Computed values

Calculations on a (110)-oriented PdZnZr₂ surface (P4/mmm) (4.8 Å film) with PBEsol yield a surface energy of 1.80 J m⁻². Calculations on a (100)-oriented O₂Zr surface (P4₂/nmc) (9.0 Å film) with rigid-ion Morse (force field) (remark: doubtful) yield a surface energy of 2.47 J m⁻². Experimentally, O2Zr (tetragonal, P42/nmc) has a mean surface energy of 0.9 J/m² (nanostructure, surface enthalpy, nanocrystalline samples, area from XRD crystallite size, oxide melt solution calorimetry).